{"formula": "Ga₆PSb₅", "sg": "#25", "case": "neutral Sb self-interstitial, 24-atom cell", "xc": "PBEsol", "calculated gap between filled and empty levels [eV]": 0.000}
{"formula": "ordered In₀.₅Al₀.₅P₀.₅Sb₀.₅", "sg": "#156", "case": "Bi substituting for Sb (next to 1 Al and 3 In), 1 in 18", "xc": "optB88-vdW", "calculated gap between filled and empty levels [eV]": 0.000}
{"formula": "hexagonal perovskite Ba₅Ta₄O₁₅", "case": "Gd substituting for Ba (site 1 of 3), 1 in 5", "xc": "HSE06", "calculated gap between filled and empty levels [eV]": 0.000}
{"formula": "ZnAl₂Se₄", "sg": "#111", "case": "neutral missing Al atom, 56-atom cell", "xc": "HSE12", "calculated gap between filled and empty levels [eV]": 1.718, "net spin moment of the cell [μB]": 1, "largest spin moment on one atom [μB]": 0.300}
{"formula": "ZnPS₃", "case": "neutral missing P atom in a sheet, 30-atom cell", "xc": "HISS", "calculated gap between filled and empty levels [eV]": 1.585, "net spin moment of the cell [μB]": 1, "largest spin moment on one atom [μB]": 0.192}
{"formula": "scheelite-type LuVO₄", "sg": "#88", "case": "Ta substituting for Lu, 1 in 4", "xc": "DD-r²SCANH", "calculated gap between filled and empty levels [eV]": 1.664, "net spin moment of the cell [μB]": 2, "largest spin moment on one atom [μB]": 0.968}
{"formula": "ordered In₀.₂₅Al₀.₇₅N", "sg": "#4", "case": "C substituting for N (site 1 of 4), 1 in 16", "xc": "HISS", "calculated gap between filled and empty levels [eV]": 2.383, "net spin moment of the cell [μB]": 1, "largest spin moment on one atom [μB]": 0.483}
{"formula": "InSiTe₃", "sg": "#162", "case": "S substituting for Si, 1 in 6", "xc": "LDA", "calculated gap between filled and empty levels [eV]": 0.056}
{"formula": "Si₇C", "sg": "#121", "case": "neutral missing Si atom (site 2 of 3), 32-atom cell", "xc": "WC", "calculated gap between filled and empty levels [eV]": 0.000}
{"formula": "ordered In₀.₅Ga₀.₅As₀.₆₂₅Sb₀.₃₇₅", "sg": "#38", "case": "Ge substituting for Sb (site 2 of 2), 1 in 6", "xc": "HSE06", "calculated gap between filled and empty levels [eV]": 0.000}
{"formula": "rocksalt SnSe", "sg": "#225", "xc": "r²SCAN+rVV10", "calculated gap between filled and empty levels [eV]": 0.000}
{"formula": "In₂B₂PAs₃", "sg": "#8", "case": "neutral As on the B site (site 1 of 2), 32-atom cell", "xc": "r²SCAN+rVV10", "calculated gap between filled and empty levels [eV]": 0.086}